Computed values

## Au5Sb (R32), +1.6% biaxial strain in the (0001) plane, other dimensions held
DFT-PBEsol results
average nearest-neighbor distance: 2.894 Å
min. Sb–1NN distance: 2.946 Å
largest Sb–ligand distance in the first coordination shell: 3.042 Å

## Cd2Zn3S3Se2 (R3m), on the lattice of Mg2Zn3S3Se2
DFT-PBEsol results
average nearest-neighbor distance: 2.373 Å
mean distance between the cadmium site and the 4 closest atoms: 2.523 Å